Calculated properties

formula, symmetry, case, functional, remark, E_f [eV]
MnAl5, P21/m, "neutral Al monovacancy (site 4 of 4), supercell size: 36 atoms, chemical potential limit: Al-rich", MS-PBEl, doubtful: it includes the strain energy of another functional's geometry, 1.2
filled skutterudite ThRu4P12, -, "neutral Ru monovacancy, relative to the pure elements, supercell of 34 atoms", DFT-PBEsol, -, 5.7
Ba2SrPbSe4, P2/m, "neutral antisite Pb on the Se sublattice (next to 3 Ba, 2 Pb and 1 Sr), relative to the pure elements, supercell of 32 atoms", N12, doubtful: it includes the strain energy of another functional's geometry, 4.3
Zr6RhSb2, P31m, "neutral antisite Rh on the Sb sublattice, relative to the pure elements, supercell of 27 atoms", DFT (r2SCAN), -, 1.7
La8Ge5Sb, I-4, "neutral La monovacancy (9-fold site), relative to the pure elements, supercell of 28 atoms", r²SCAN+SOC, doubtful: it includes the strain energy of another functional's geometry, 2.7
Mg2Pd3Si, R-3m, "neutral Si monovacancy, relative to the pure elements, supercell of 24 atoms", DFT-PBEsol, -, 2.7
In3As2Sb, P63mc, "neutral As vacancy (site 1 of 2), 36-atom cell, from the pure elements", DFT (r2SCAN), -, 2.6
Pb3SnSSe3, Amm2, "neutral Se interstitial, 32-atom cell, from the pure elements", MS-PBEl, doubtful: it includes the strain energy of another functional's geometry, 1.4
NaBa4CuC2O10, I-42m, "neutral O monovacancy (site 1 of 3), relative to the pure elements, supercell of 36 atoms", MACE-MPA-0 (machine-learned potential), -, 4.5
TiZn6, R-3m, "neutral antisite Ti on the Zn sublattice (next to 3 Ti and 8 Zn), supercell size: 28 atoms, chemical potential limit: Zn-rich", hybrid DFT (HSE06), doubtful: it includes the strain energy of another functional's geometry, 1.5
ordered In0.75Ga0.25P0.75Sb0.25, Amm2, "neutral interstitial Ga, relative to the pure elements, supercell of 32 atoms", DFT (LDA), doubtful: it includes the strain energy of another functional's geometry, 1.8
MnFe4Co, P3m1, "neutral antisite Mn on the Co sublattice, relative to the pure elements, supercell of 54 atoms", r²SCAN+rVV10, -, -0.3
LiPd2, Fd-3m, "neutral Li monovacancy, supercell size: 24 atoms, chemical potential limit: Li-rich", BEEF-vdW, doubtful, 2.3
ordered Ta0.5Nb0.5Ru2Co, P4/mmm, "neutral antisite Co on the Ru sublattice, relative to the pure elements, supercell of 32 atoms", DFT (r2SCAN), -, 0.3
RaSrBr4, R-3m, "neutral Ra vacancy, 24-atom cell, from the pure elements", DFT (r2SCAN), -, 9.7
ordered AgSn1.5Ge0.5Te3, P-1, "neutral antisite Ge on the Te sublattice (next to 2 Ag, 1 Ge and 3 Sn), relative to the pure elements, supercell of 36 atoms", SevenNet-l3i5 (machine-learned potential), -, 1.0